DFT results

L12 Pd₃Fe(111) surface, d_slab = 11.0 Å
functional: DFT (r2SCAN)
net spin moment: 1.13 μB per atom

trigonal magnesium antimonide, point defect V(Sb) (q = 0), 45-atom cell, Sb-rich growth conditions
functional: DFT-PBEsol
remark: doubtful
defect formation energy: 2.21 eV

InGaAlSbAs2 (space group C2)
functional: MACE-MPA-0 (machine-learned potential)
formation energy per atom: -0.26 eV/atom

Mg2AsI (space group P3m1), Li substituting for Mg (3-fold site), under -0.75% of biaxial strain in the (0001) plane (on the ordered crystal's own axes), 1 in 18
functional: DFT-PBEsol
lattice parameter a: 4.390 angstrom
c lattice constant: 7.412 angstrom
⟨d⟩ from the doped site to its 3 NNs: 2.475 angstrom
relative change in volume per atom: -0.011 %